{"compound": "NaIn₂GaI₄", "space_group": "P2/m, #10", "system": "uniaxial strain ∥ [001]: +0.75%", "method": "r2SCAN meta-GGA", "lowest zone-center optical phonon frequency (negative if imaginary) [cm⁻¹]": 20.96, "average electronic part of the relative permittivity": 5.963, "n_avg (long-wavelength limit, mean over directions)": 2.442}
{"compound": "Ba₂MgPd", "space_group": "R3m, #160", "method": "MACE-MPA-0 (machine-learned potential)", "lowest zone-center optical phonon frequency (negative if imaginary) [cm⁻¹]": 51.01}
{"compound": "AlPGeS", "space_group": "P3m1", "system": "on the lattice of AlPSiS", "method": "DFT-LDA", "lowest zone-center optical phonon frequency (negative if imaginary) [cm⁻¹]": 76.45}
{"compound": "NaCdIrH₆", "space_group": "F-43m, #216", "method": "N12", "lowest zone-center optical phonon frequency (negative if imaginary) [cm⁻¹]": 71.24}
{"compound": "AlCu", "space_group": "P6/mmm, #191", "system": "uniaxial strain ∥ [1-100]: -2.4%", "method": "SevenNet-0 (machine-learned potential)", "lowest zone-center optical phonon frequency (negative if imaginary) [cm⁻¹]": -98.76}
{"compound": "Nb2TaMo", "space_group": "C2/m", "method": "HSE06 hybrid DFT", "lowest zone-center optical phonon frequency (negative if imaginary) [cm⁻¹]": 124.2}
{"compound": "Ag10InSn", "space_group": "C2/m", "system": "-1.5% biaxial strain in the (001) plane", "method": "r2SCAN meta-GGA", "lowest zone-center optical phonon frequency (negative if imaginary) [cm⁻¹]": 60.57}
{"compound": "Sr₂CrNbO₆", "space_group": "C2/m, #12", "system": "uniaxial strain ∥ [010]: +3%", "method": "DFT (PBEsol)", "remark": "not the ground state", "lowest zone-center optical phonon frequency (negative if imaginary) [cm⁻¹]": -52.35}
{"compound": "NiTe₂", "space_group": "Pnnm, #58", "method": "PET-OMat-S (machine-learned potential)", "lowest zone-center optical phonon frequency (negative if imaginary) [cm⁻¹]": 74.20}
{"compound": "YLuV₂Se₈", "space_group": "I-4, #82", "method": "r2SCAN meta-GGA", "lowest zone-center optical phonon frequency (negative if imaginary) [cm⁻¹]": 45.88}
{"compound": "YCu2Al3", "space_group": "P6/mmm", "system": "+3% shear strain between [0001] and [11-20]", "method": "MACE-MPA-0 (machine-learned potential)", "lowest zone-center optical phonon frequency (negative if imaginary) [cm⁻¹]": 117.1}
{"compound": "Sn₄CGe₃", "space_group": "P3m1, #156", "method": "r2SCAN meta-GGA", "lowest zone-center optical phonon frequency (negative if imaginary) [cm⁻¹]": 23.98}